Within DFT-LDA, the (10-10) surface of nickeline (NiAs) in P63/mmc (9.5 Å film) is found to have an electron work function of 5.1 eV. the (11-20) trigonal TaNbC surface in P3m1, #156 (film thickness 4.7 Å) was studied in DFT (PBE), where its electron work function equals 3.5 eV. the (111) nickel surface (film thickness 6.0 Å) was studied in AM05, where its electron work function equals 4.9 eV. Measurements on it find a work function of 5.24 eV (single crystal, (111) face, recommended from several methods). The neutral point defect V_P (site 3 of 3) in a sheet of silicon monophosphide (36-atom host supercell) was studied in DFT (PBEsol) (remark: doubtful: the k-mesh, or the interpolation on it, may be too coarse), where its electron work function equals 5.2 eV.